Simulation summary

SrCaTeO5 [P1] was studied in r²SCAN (remark: doubtful), where its hole eff. mass (directional harmonic avg.) equals 3.329 m_e.

Within MS1, AgCuAl2S4 [I-42m] (+1% biaxial strain in the (001) plane) is found to have a hole eff. mass (directional harmonic avg.) of 0.794 m_e.

Within GGA-PBEsol, ordered Mg0.2Zn0.8O [Immm] (ε_biax = +2% in the (001) plane) (remark: doubtful) is found to have a hole eff. mass (directional harmonic avg.) of 0.875 m_e.

Within optB88-vdW, ordered Cd0.25Hg0.5Zn0.25S [Ama2] is found to have a hole eff. mass (directional harmonic avg.) of 0.144 m_e.